Simulation summary

formula  space group  system  method  remark  result
tellurantimony (Sb2Te3)  -  substitutional Cl on the Te site, on the 3a site with 6 Sb neighbours at a mean 3.17 Å, in the growth that favours it most, with chemical potentials relative to the elements of -1.46 eV for Cl and -0.22 eV for Te  r²SCAN+rVV10 with HSE06 band edges  an unsure finite-size correction; not checked against measurements  formation energy at the VBM for charge state +1 0.19 eV; formation energy at the VBM for charge state -1 1.14 eV; formation energy with the Fermi level at midgap 0.40 eV
β-Si3N4  -  substitutional P on the Si site, in the growth that favours it most, with chemical potentials relative to the elements of 0 eV for P and -1.6 eV for Si  r²SCAN with HSE06 band edges  an unsure finite-size correction; not checked against measurements  formation energy at the VBM for charge state -3 16.71 eV
α-GeTe  R3m  Y on Ge's site, in the growth that favours it most, with chemical potentials relative to the elements of -4.11 eV for Y and 0 eV for Ge  r²SCAN+rVV10 with HSE06 band edges + a hydrogenic model with r²SCAN's band mass  not checked against measurements  formation energy at the VBM for charge state 0 1.44 eV
monoclinic HfO2  P2_1/c  W at an interstitial site, in the growth that favours it most, with chemical potentials relative to the elements of 0 eV for W  r²SCAN with HSE06 band edges  a lower state may be missing; an unsure finite-size correction; not checked against measurements  formation energy at the VBM for charge state +6 -8.44 eV; formation energy at the VBM for charge state +5 -7.47 eV; formation energy at the VBM for charge state +4 -5.58 eV; formation energy at the VBM for charge state +3 -3.45 eV; formation energy with the Fermi level at midgap 5.08 eV
WO3  P21/c  interstitial Mg, in the growth that favours it most, with chemical potentials relative to the elements of -4.37 eV for Mg  r²SCAN with HSE06 band edges  a lower state may be missing; not checked against measurements  formation energy at the VBM for charge state +2 -4.62 eV; formation energy with the Fermi level at midgap -1.51 eV
Hf1 O4 Zr1  P2_1  substitutional Cr on the Hf site, an ordered alloy, in the growth that favours it most, with chemical potentials relative to the elements of -4.49 eV for Cr and -9.21 eV for Hf  r²SCAN with HSE06 band edges  not converged with the cell's size; not checked against measurements  formation energy at the VBM for charge state -4 19.33 eV
wurtzite InN  P6_3mc  C at an interstitial site, in the growth that favours it most, with chemical potentials relative to the elements of 0 eV for C  r²SCAN with HSE06 band edges  an unsure finite-size correction; a lower state may be missing; not checked against measurements  formation energy at the VBM for charge state +4 -0.64 eV; formation energy with the Fermi level at midgap 0.72 eV
Hf1 O4 Si1  I4_1/amd  substitutional Ga on the Hf site, in the growth that favours it most, with chemical potentials relative to the elements of -3.57 eV for Ga and -9.45 eV for Hf  r²SCAN with HSE06 band edges  not checked against measurements  formation energy at the VBM for charge state +1 3.12 eV; formation energy at the VBM for charge state -1 4.57 eV; formation energy at the VBM for charge state -2 10.77 eV; formation energy at the VBM for charge state -3 17.05 eV; formation energy with the Fermi level at midgap 0.94 eV
4H-SiC  -  substitutional Cu on the C site, on the 2a site with 4 Si neighbours at a mean 1.89 Å, with the pure elements as reservoirs  HSE06  not checked against measurements  formation energy at the VBM for charge state -1 9.34 eV; formation energy at the VBM for charge state -2 12.38 eV
Al1 Sb1  F-43m  substitutional La on the Al site, in the growth that favours it most, with chemical potentials relative to the elements of -2.54 eV for La and 0 eV for Al  r²SCAN+rVV10 with HSE06 band edges  not converged with the cell's size; the defect may not keep this charge in a larger cell; not checked against measurements  formation energy at the VBM for charge state +2 2.58 eV
wurtzite CdSe  -  substitutional F on the Se site, in the growth that favours it most, with chemical potentials relative to the elements of -3.8 eV for F and -1.45 eV for Se  r²SCAN+rVV10 with HSE06 band edges  not checked against measurements  formation energy at the VBM for charge state +1 -0.10 eV; formation energy at the VBM for charge state -1 3.17 eV; formation energy with the Fermi level at midgap 0.69 eV
rock-salt MgO  -  substitutional Zr on the Mg site, in the growth that favours it most, with chemical potentials relative to the elements of -0.15 eV for Zr and -0.27 eV for Mg  r²SCAN with HSE06 band edges  not checked against measurements  formation energy at the VBM for charge state +2 -6.98 eV; formation energy at the VBM for charge state +1 -2.03 eV; formation energy at the VBM for charge state 0 3.86 eV; formation energy at the VBM for charge state -1 10.61 eV; formation energy with the Fermi level at midgap -0.44 eV
cubic SrTiO3  Pm-3m  substitutional Ru on the Ti site, in the growth that favours it most, with chemical potentials relative to the elements of 0 eV for Ru and -6.88 eV for Ti  r²SCAN with HSE06 band edges  not checked against measurements  formation energy at the VBM for charge state +3 -3.71 eV; formation energy at the VBM for charge state +2 -2.95 eV; formation energy at the VBM for charge state +1 -2.12 eV; formation energy at the VBM for charge state 0 0.10 eV; formation energy at the VBM for charge state -1 2.50 eV; formation energy at the VBM for charge state -2 5.06 eV
zinc-blende InAs  -  substitutional S on the As site, in the growth that favours it most, with chemical potentials relative to the elements of -1.41 eV for S and -0.72 eV for As  r²SCAN+rVV10 with HSE06 band edges  not checked against measurements  formation energy at the VBM for charge state +1 -0.40 eV; formation energy with the Fermi level at midgap -0.19 eV
wurtzite CdS  P63mc  In on Cd's site, in the growth that favours it most, with chemical potentials relative to the elements of 0 eV for In and -0.16 eV for Cd  r²SCAN+rVV10 with HSE06 band edges  not checked against measurements  formation energy at the VBM for charge state +1 -1.65 eV; formation energy with the Fermi level at midgap -0.54 eV
β-Ga2O3  C2/m  substitutional Li on the Ga site, on the 4i site with 4 O neighbours at a mean 1.85 Å, with chemical potentials relative to the elements of 0 eV for Li and 0 eV for Ga  r²SCAN with HSE06 band edges + a polaron self-interaction correction  a lower state may be missing; not checked against measurements  formation energy at the VBM for charge state -1 5.56 eV
h-BN  P6_3/mmc  Ta at an interstitial site, in the growth that favours it most, with chemical potentials relative to the elements of -0.92 eV for Ta  r²SCAN+rVV10 with HSE06 band edges  a lower state may be missing; not checked against measurements  formation energy at the VBM for charge state +1 3.82 eV; formation energy at the VBM for charge state 0 6.83 eV; formation energy at the VBM for charge state -1 11.38 eV; formation energy with the Fermi level at midgap 6.58 eV
2H-MoS2  P6_3/mmc  substitutional Ce on the Mo site, in the growth that favours it most, with chemical potentials relative to the elements of -6.04 eV for Ce and -2.77 eV for Mo  r²SCAN+rVV10 with HSE06 band edges  not checked against measurements  formation energy at the VBM for charge state -1 4.55 eV; formation energy at the VBM for charge state -2 5.34 eV; formation energy with the Fermi level at midgap 3.81 eV
rhombohedral AlF3  -  Ti at an interstitial site, in the growth that favours it most, with chemical potentials relative to the elements of -0.13 eV for Ti  r²SCAN with HSE06 band edges  a lower state may be missing; not checked against measurements  formation energy at the VBM for charge state +1 -2.07 eV; formation energy at the VBM for charge state 0 6.38 eV; formation energy at the VBM for charge state -1 15.38 eV; formation energy at the VBM for charge state -2 25.55 eV
trigonal Te  P3_121  Ni at an interstitial site, in the growth that favours it most, with chemical potentials relative to the elements of -0.73 eV for Ni  r²SCAN+rVV10 with HSE06 band edges  an unsure finite-size correction; a lower state may be missing; the defect may not keep this charge in a larger cell; not checked against measurements  formation energy at the VBM for charge state +2 1.69 eV
Al1 As4 In3  P-43m  substitutional Y on the Al site, an ordered alloy, in the growth that favours it most, with chemical potentials relative to the elements of -2.95 eV for Y and -0.49 eV for Al  r²SCAN+rVV10 with HSE06 band edges  not checked against measurements  formation energy at the VBM for charge state 0 1.66 eV; formation energy with the Fermi level at midgap 1.66 eV
bromellite (BeO)  -  Cl at an interstitial site, in the growth that favours it most, with chemical potentials relative to the elements of -1.2 eV for Cl  r²SCAN with HSE06 band edges  a lower state may be missing; not checked against measurements  formation energy at the VBM for charge state 0 11.55 eV
zinc-blende InSb  F-43m  Mo at an interstitial site, in the growth that favours it most, with chemical potentials relative to the elements of 0 eV for Mo  r²SCAN+rVV10 with HSE06 band edges  an unsure finite-size correction; a lower state may be missing; not checked against measurements  formation energy at the VBM for charge state +2 2.92 eV; formation energy at the VBM for charge state +1 3.00 eV; formation energy with the Fermi level at midgap 3.18 eV
sinoite (Si2ON2)  -  W at an interstitial site, with the pure elements as reservoirs  HSE06  a lower state may be missing; a hybrid suits this metal reservoir poorly; not checked against measurements  formation energy at the VBM for charge state -1 12.11 eV; formation energy at the VBM for charge state -2 17.48 eV; formation energy at the VBM for charge state -3 23.05 eV; formation energy at the VBM for charge state -4 29.62 eV